Ge / PBEsol+SOC (remark: doubtful) / mean density of states in a window of roughly ±0.2 eV centred on EF: 0.020 states/eV per atom
LaPbAlNbO6 (space group F-43m, #216), external pressure of 10 GPa / PBE+SOC / mean density of states in a window of roughly ±0.2 eV centred on EF: 0.532 states/eV per atom
KFe2As2 (space group I4/mmm) / LDA / mean density of states in a window of roughly ±0.2 eV centred on EF: 0.924 states/eV per atom / spin polarization near EF: -63.78 % / highest spin moment of any atom: 0.760 μ_B
Ta2NbSi6 (space group C222, #21) / LDA / mean density of states in a window of roughly ±0.2 eV centred on EF: 0.349 states/eV per atom
K2Br3 (space group R-3c, #167) / r²SCAN / mean density of states in a window of roughly ±0.2 eV centred on EF: 0.949 states/eV per atom
L11 NiCu (space group R-3m, #166) / RPBE / mean density of states in a window of roughly ±0.2 eV centred on EF: 0.859 states/eV per atom / average Fermi velocity: 3.483 10⁵ m/s
Ni2PtPd (space group C2/m, #12), -3% (001) biaxial strain, out-of-plane dimension fixed / GGA-PBEsol / mean density of states in a window of roughly ±0.2 eV centred on EF: 1.427 states/eV per atom / average Fermi velocity: 2.730 10⁵ m/s / spin polarization near EF: -61.50 % / highest spin moment of any atom: 0.739 μ_B / E_strained − E_unstrained: 41.90 meV/atom / average of the two in-plane principal stresses (tension taken as positive): -18.72 GPa
CuNi3 (space group Pm-3m, #221) / GGA-PBE (remark: doubtful) / mean density of states in a window of roughly ±0.2 eV centred on EF: 1.116 states/eV per atom / spin polarization near EF: -56.99 %
TiZrS3O (space group Amm2, #38), in the HfZrS3O lattice / r²SCAN (remark: doubtful) / mean density of states in a window of roughly ±0.2 eV centred on EF: 0.050 states/eV per atom
GaAlNAs (space group P3m1), +1.5% uniaxial strain along [1-100] / GGA-PBEsol / mean density of states in a window of roughly ±0.2 eV centred on EF: 0.142 states/eV per atom / applied uniaxial stress (σ > 0 for tension): 1.347 GPa
V2O3 (space group R-3m, #166), biaxially strained by +0.8% in the (0001) plane / GGA-PBEsol / mean density of states in a window of roughly ±0.2 eV centred on EF: 0.420 states/eV per atom / E_strained − E_unstrained: 2.228 meV/atom / average of the two in-plane principal stresses (tension taken as positive): 2.443 GPa
AgAl (space group R-3m, #166), uniaxial strain ∥ [0001]: +0.8% / GGA-PBE / mean density of states in a window of roughly ±0.2 eV centred on EF: 0.334 states/eV per atom / average Fermi velocity: 10.23 10⁵ m/s / E_strained − E_unstrained: 0.549 meV/atom / applied uniaxial stress (σ > 0 for tension): 1.131 GPa
Zr3Fe4Sb2 (space group P-62m), +4.5% uniaxial strain along [11-20] / GGA-PBEsol (remark: doubtful: the average over energy may be far from the value at the Fermi level itself, and can even change the other way) / mean density of states in a window of roughly ±0.2 eV centred on EF: 0.814 states/eV per atom
TiTaAl4 (space group Amm2, #38), -3% [010] uniaxial strain, lateral dimensions fixed / vdW-DF-C09 / mean density of states in a window of roughly ±0.2 eV centred on EF: 0.410 states/eV per atom
GeSi6C (space group Pm, #6), uniaxial strain ∥ [010]: +1.6% / GFN1-xTB (tight binding) / mean density of states in a window of roughly ±0.2 eV centred on EF: 0.052 states/eV per atom / E_strained − E_unstrained: 1.737 meV/atom / applied uniaxial stress (σ > 0 for tension): 1.993 GPa
ordered Cd0.5Hg0.5O (space group P4/mmm, #123) / LDA / mean density of states in a window of roughly ±0.2 eV centred on EF: 0.166 states/eV per atom / average Fermi velocity: 3.632 10⁵ m/s